DFT results

Task: estimate the LDA result for Fe₂PtPd₂Ni₃ (Pmm2).
Answer: magnetic moment 1.12 μB/atom